{"compound": "monoclinic ordered GeSe₀.₂₅Te₀.₇₅", "space_group": "Cm", "system": "neutral selenium vacancy, supercell of 32 atoms", "method": "DFT (PBEsol)", "calculated gap between the highest occupied and lowest unoccupied levels [eV]": 0.074}
{"compound": "TiNiC", "space_group": "P-62m", "system": "Si substituting for C (next to 3 Ni and 6 Ti), 1 in 9", "method": "DFT (LDA)", "density of states within about 0.4 eV of the Fermi energy [states/eV per atom]": 0.541}
{"compound": "trigonal In6 S1 Se5", "space_group": "P3m1", "system": "phosphorus substitutional on sulfur, substitution level 1/4", "method": "rVV10", "remark": "doubtful", "total magnetization of the cell [μ_B]": 0.333, "maximum atom-resolved spin moment [μ_B]": 0.062}
{"compound": "orthorhombic Sc₂InN (scandium indium nitride)", "space_group": "Cmcm", "system": "(001) surface plane, 9.0 Å slab", "method": "AM05", "workfunction [eV]": 3.08}
{"compound": "hexagonal C1 La3 Sb1", "space_group": "P6₃/mmc", "system": "(10-10) surface plane, 12.1 Å slab", "method": "hybrid DFT (HSE06)", "remark": "doubtful: it includes the strain energy of another functional's geometry", "surface energy γ [J m-2]": 0.55}
{"compound": "monoclinic In₂GaAlP₄ (indium gallium aluminum phosphide)", "space_group": "Pm", "system": "germanium substitutional on phosphorus (site 3 of 8), substitution level 1/16", "method": "PBEsol+D3(BJ)", "remark": "doubtful", "total magnetization of the cell [μ_B]": 0.356, "maximum atom-resolved spin moment [μ_B]": 0.110}
{"compound": "triclinic As4 Ga3 In5 Sb4", "space_group": "P1", "system": "neutral gallium on the indium site (site 2 of 5), vs. pure elements, 32 atoms/cell", "method": "MS-PBEl", "remark": "doubtful: it includes the strain energy of another functional's geometry", "formation enthalpy [eV]": -0.20}
{"compound": "AuAg5", "space_group": "P-62m", "system": "(10-10) surface, 8.6 Å film", "method": "DFT (PBEsol)", "surface energy γ [J m-2]": 1.17}
{"compound": "orthorhombic Br2 Ca1 Cl1 In1", "space_group": "Cmcm", "method": "hybrid DFT (HSE06)", "calculated energy band gap [eV]": 4.04}
{"compound": "trigonal CaScCu₂Ge₂ (calcium scandium copper germanide)", "space_group": "P-3m1", "system": "(11-20) surface plane, 8.4 Å slab", "method": "hybrid DFT (HSE06)", "density of states within about 0.2 eV of the Fermi energy [states/eV per atom]": 0.340}
{"compound": "Sc4SeS2", "space_group": "R-3m", "system": "neutral S vacancy, 28-atom cell", "method": "r²SCAN+SOC", "density of states within about 0.4 eV of the Fermi energy [states/eV per atom]": 0.647}
{"compound": "beta-PbO₂", "space_group": "P4₂/mnm", "system": "(001) surface plane, 5.1 Å slab", "method": "SCAN", "E_vac − E_CBM [eV]": 6.22}
{"compound": "monoclinic S6 Sb3 Sc1", "space_group": "P2₁/m", "method": "HSE06+D3(BJ)", "calculated width of the largest electronic gap close to EF [eV]": 1.263, "calculated gap between the highest occupied and lowest unoccupied levels [eV]": 1.263}
{"compound": "tetragonal As1 Cu3 Se4", "space_group": "I-42m", "system": "vanadium substitutional on copper (site 2 of 2), x_V = 16.7%", "method": "DFT (r2SCAN)", "unit-cell parameter c [Å]": 11.29, "⟨dNN⟩ (dopant site, 4-fold coordination) [Å]": 2.321, "change in average atomic volume [%]": 4.016}
{"compound": "YPt2GaSi", "space_group": "P4/nmm", "method": "DFT (PBEsol)", "formation enthalpy [eV/atom]": -1.09}
{"compound": "tetragonal Al4 Ga1 N2 P3", "space_group": "I-4m2", "method": "mBEEF", "remark": "doubtful", "hole eff. mass (directional harmonic avg.) [mₑ]": 0.350}
{"compound": "trigonal Nb1 S5 Te3 W3", "space_group": "P3m1", "system": "nitrogen substitutional on sulfur (site 3 of 5), substitution level 1/15", "method": "HISS", "remark": "doubtful", "density of states within about 0.4 eV of the Fermi energy [states/eV per atom]": 0.274}
{"compound": "tetragonal ordered CsCl₀.₇₅Br₀.₂₅", "space_group": "I4/mmm", "system": "neutral chlorine on the bromine site, supercell of 32 atoms", "method": "DFT (LDA)", "calculated width of the largest electronic gap close to EF [eV]": 4.354, "calculated gap between the highest occupied and lowest unoccupied levels [eV]": 4.354}
{"compound": "trigonal NaLi₂LaP₂ (sodium lithium lanthanum phosphide)", "space_group": "P-3m1", "system": "(11-20) surface plane, 8.6 Å slab", "method": "hybrid DFT (HSE06)", "average distance from each atom to its closest neighbor [Å]": 2.599, "slab thickness between the outermost nuclei [Å]": 6.800, "smallest interatomic separation [Å]": 2.447}
{"compound": "monoclinic K₂Li₂ThS₄ (potassium lithium thorium sulfide)", "space_group": "C2/m", "system": "barium substitutional on potassium, substitution level 1/8", "method": "hybrid DFT (HSE06)", "remark": "doubtful: the k-mesh, or the interpolation on it, may be too coarse", "calculated width of the largest electronic gap close to EF [eV]": 2.793, "total magnetization of the cell [μ_B]": 0.500, "maximum atom-resolved spin moment [μ_B]": 0.040}
{"compound": "Mn2PtNi9", "space_group": "Cmmm", "method": "SevenNet-l3i5 (machine-learned potential)", "elastic Debye temperature θD [K]": 388.7}
{"compound": "monoclinic C5 Si3 Ti2", "space_group": "Cm", "method": "DFT (r2SCAN)", "cell volume per atom [A^3/atom]": 11.4}
{"compound": "tetragonal In4 Sb3 Se1", "space_group": "I-42m", "system": "bismuth substitutional on antimony (site 2 of 2), substitution level 1/12", "method": "PET-OMat-S (machine-learned potential)", "substitution energy E_sub [eV]": 0.25}
{"compound": "RuCoAl", "space_group": "F-43m", "system": "neutral Al-on-Ru antisite, 24-atom cell, from the pure elements", "method": "rMS-RPBEl", "remark": "doubtful: it includes the strain energy of another functional's geometry", "formation enthalpy [eV]": 0.62}